tetragonal HfTiAg (P4/nmm) | r²SCAN | net magnetization: 0.00 μ_B/atom
monoclinic K4LaNb5O15 (C2/m) | r²SCAN | volume: 12.9 Å3/atom
monoclinic VNi2Ir2 (C2/m) | r²SCAN | λ_dip (reflectance): 660 nm | reflectance at the dip minimum: 65 %
Mn2Co4Sn2C (I4/mmm) | r²SCAN | zz component of the Mn electric-field-gradient tensor in its principal axis system: -6.10 ×10²¹ V/m² | Mn-site field-gradient asymmetry parameter: 0.00 | magnitude of e²qQ/h at the Mn site: 48.7 MHz | Mn NQR frequency ν_NQR (highest line): 14.6 MHz | zz component of the Co electric-field-gradient tensor in its principal axis system: -2.84 ×10²¹ V/m² | Co-site field-gradient asymmetry parameter: 0.84
monoclinic Cs4BiH (C2/c) | r2SCAN+rVV10 | minimum Cs–H interatomic distance: 3.12 Å | minimum Cs–Bi interatomic distance: 3.84 Å
orthorhombic Zr3Cu4Si4 (Immm) | r²SCAN | real part of the relative permittivity at 633 nm: 12 | imaginary part of the dielectric constant at a wavelength of 633 nm: 20
Pt4Cu5Ge (P-1) | r²SCAN | plasma energy ħω_p: 5.30 eV | root mean square (RMS) electron velocity on the Fermi surface: 7.15 ×10⁵ m/s | ρλ: 13.2 ×10⁻¹⁶ Ω m² | min. plasma freq.: 4.40 eV | largest principal plasma frequency: 6.45 eV | ρλ product along the best axis: 9.16 ×10⁻¹⁶ Ω m²
monoclinic Y6As2TeS3 (C2/m) | r²SCAN | real part of the relative permittivity at 633 nm: 0.46 | imaginary part of the dielectric constant at a wavelength of 633 nm: 2.7
Rb2HfO2(OH)2 (C2/m) | r²SCAN | zz component of the Rb electric-field-gradient tensor in its principal axis system: 6.31 ×10²¹ V/m² | Rb-site field-gradient asymmetry parameter: 0.22 | magnitude of e²qQ/h at the Rb site: 20.4 MHz | Rb NQR frequency ν_NQR (highest line): 10.3 MHz | zz component of the Hf electric-field-gradient tensor in its principal axis system: -24.7 ×10²¹ V/m² | Hf-site field-gradient asymmetry parameter: 0.67
monoclinic TiTaNi3 (C2/m) | r²SCAN | net magnetization: 0.00 μ_B/atom
monoclinic LaMn3Si2 (C2/m) | r²SCAN | ΔHf: -0.49 eV atom⁻¹
monoclinic MnTaS4 (P2/m) | r2SCAN+rVV10 | resistivity × MFP, worst axis: 140 ×10⁻¹⁶ Ω m² | spin polarisation of the current: 58 %
tetragonal Li2TlCoO4 (I-42m) | r2SCAN+U shifted to the HSE06 gap | long-wavelength refractive index: 2.14 | clamped-ion dielectric permittivity ε(∞): 4.60 | RI at 589 nm: 2.31 | long-wavelength birefringence: 0.101 | Δn(589 nm): 0.114 | photon energy hν at the 1 per micron onset of direct absorption: 2.48 eV
TiTa3V8 (P3m1) | r²SCAN | average atomic basin volume of titanium from Bader analysis: 11.1 Å³ | average atomic basin volume of tantalum from Bader analysis: 18.6 Å³ | average atomic basin volume of vanadium from Bader analysis: 13.9 Å³
orthorhombic Y2RhAuIn4 (Amm2) | r²SCAN | width of the hyperbolic frequency range: 0.00 eV | mean interband ε″ (800–2500 nm): 29
triclinic Ba2Cu2NiF12 (P-1) | r2SCAN+U | magnetic moment on the copper atom: 1.16 μB | magnetic moment on the nickel atom: -1.59 μB